According to r2SCAN ΔSCF, a-InGaO (In:Ga = 2:1) (melt-quench model no. 3, without defects) (remark: such values missed their lab check; a learned potential made the glass) has a change in the mean binding-energy difference O 1s less In 3d (relative to crystalline In2O3) of -0.13 eV and a change in the mean binding-energy difference O 1s less Ga 2p (relative to crystalline β-Ga2O3) of -0.50 eV.

At the HSE06 ΔSCF on r2SCAN geometries level, a-InGaO (In:Ga = 1:5) (melt-quench model no. 5, without defects) (remark: such values missed their lab check; a learned potential made the glass) shows a change in the mean binding-energy difference O 1s less In 3d (relative to crystalline In2O3) of 0.41 eV and a change in the mean binding-energy difference O 1s less Ga 2p (relative to crystalline β-Ga2O3) of -0.14 eV.

At the HSE06 ΔSCF on r2SCAN geometries level, In-Ga-Zn oxide (amorphous, 5:1:6 metal atomic ratio) (melt-quench model no. 7, without defects) (remark: such values missed their lab check; a learned potential made the glass) shows a change in the mean binding-energy difference O 1s less In 3d (relative to crystalline In2O3) of -0.11 eV, a change in the mean binding-energy difference O 1s less Ga 2p (relative to crystalline β-Ga2O3) of -0.42 eV and a change in the mean binding-energy difference O 1s less Zn 2p (relative to crystalline ZnO) of -0.43 eV.